Calculated properties

formula  case  functional  kinetic energy of the departing fragment along the normal (at 14.1 fs) [eV]  kinetic energy of the departing fragment along the normal (at 27.67 fs) [eV]  kinetic energy of the departing fragment along the normal (at 41.62 fs) [eV]  kinetic energy of the departing fragment along the normal (at 58.37 fs) [eV]  kinetic energy of the departing fragment along the normal (at 74.09 fs) [eV]  kinetic energy of the departing fragment along the normal (at 94.82 fs) [eV]
m-HfO2(001), bare and reconstructed, then with O replaced by 2 Br at 0.9 per nm²  recoil ejection of HfBr from the surface, kick along the outward normal to the group HfBr as a whole with ligands that it shared with its neighbours, which has 4 Hf-O and 1 Hf-Br bonds to the surface and whose Hf lies 1.93 Å below the highest atom, 1.06 nm² cell at 0 K, one trajectory after a recoil of 22.05 eV, the departing fragment being the kicked atoms with any ligands that hung on them, less any that have broken away  r2SCAN molecular dynamics  20.04  17.23  14.44  11.43  9.05  7.20